DFT results

Formula  System  Theory  Remark  Total spin population on the B atoms [electrons]  Total spin population on the Be atoms [electrons]  Total spin population on the N atoms [electrons]
hexagonal boron nitride  nitrogen monovacancy adjacent to a beryllium substitutional on boron, experimental lattice parameters, q = +1, S = 1/2, approximately Cs symmetry  DD-PBE0 on HSE06 geometries  this charge is never the stable one  0.80  0.06  0.14